DFT results

Within r2SCAN+rVV10, the (103) surface of ThOs2Ge2 [I4/mmm] is found to have a surface energy of 1.82 J/m2.
the (1 1 0) AlCu₇ surface [Fm3̄m] was studied in r²SCAN, where its surface energy equals 1.80 J/m2.
the (1 2 0) ordered Mg₀.₅Zn₀.₅O surface [Pna2₁] was studied in r²SCAN, where its surface energy equals 1.30 J/m2.
Within r²SCAN, the (201) surface of MgHf3N4 [C2/m] is found to have a surface energy of 1.71 J/m2.
The (013) surface of Sc5Rh4Si6 [Immm] was studied in r2SCAN+rVV10, where its surface energy equals 2.01 J/m2.
the (1 0 1) RbS₅Ta surface [P2₁/c] was studied in r²SCAN, where its surface energy equals 0.17 J/m2.
Within r²SCAN, the (1 0 1̄) LuMoO₄ surface [P1̄] (remark: perhaps lowered by a distortion) is found to have a surface energy of 1.22 J/m2.
The (0001) surface of HgBi2 [P-3m1] was studied in r²SCAN, where its surface energy equals 0.19 J/m2.
the (0 0 1) Ag₂KS₄Sb surface [I4̄2m] was studied in r2SCAN+rVV10, where its surface energy equals 0.31 J/m2.
the (0 0 1) GaLiZn₃ surface [P2₁/m] was studied in r²SCAN, where its surface energy equals 0.75 J/m2.
Within r²SCAN, a (1 1 0) slab of LaPt₂B₂C (lanthanum platinum borocarbide) [I4/mmm] is found to have a surface energy of 1.39 J/m2.
Within r²SCAN, the (1 1 0) HfW₇ surface [Im3̄m] is found to have a surface energy of 3.23 J/m2.
Within r²SCAN, the (0 0 1) Hf₂Pd surface [I4/mmm] is found to have a surface energy of 1.77 J/m2.
Within r²SCAN, the (0001) surface of Li2SrMg2 [R-3m] (remark: perhaps lowered by a distortion) is found to have a surface energy of 0.58 J/m2.
Within r²SCAN, the (103) surface of NbMo3 [Immm] is found to have a surface energy of 3.16 J/m2.
The (10-10) surface of Ti5CuSb3 [P63/mcm] was studied in r²SCAN, where its surface energy equals 1.24 J/m2.
Within r2SCAN+U, the (011̄5) MgNi₄O₈ surface [R3̄m] (remark: may be polar) is found to have a surface energy of 1.14 J/m2.
Within r²SCAN, the (0 0 1) Co₂Ge₂La₂N surface [C2/m] is found to have a surface energy of 0.82 J/m2.
the (0 1 1) Ga₂Gd₄O₉ surface [P2₁/c] was studied in r²SCAN, where its surface energy equals 1.11 J/m2.
the (1 3 0) AuRbS₃ surface [C2/c] was studied in r²SCAN, where its surface energy equals 0.16 J/m2.
Within r²SCAN, the (1 0 1) Au₂In₄Pr surface [Pnma] is found to have a surface energy of 0.86 J/m2.
Within r²SCAN, the (1 0 1) Ge₂Na₄Te₅ surface [P1̄] is found to have a surface energy of 0.21 J/m2.
the (101̄1) F₄La₂Se surface [R3̄m] was studied in r²SCAN, where its surface energy equals 0.62 J/m2.
the (1 1 4) Ge₄Y₃ surface [Cmcm] was studied in r²SCAN, where its surface energy equals 1.05 J/m2.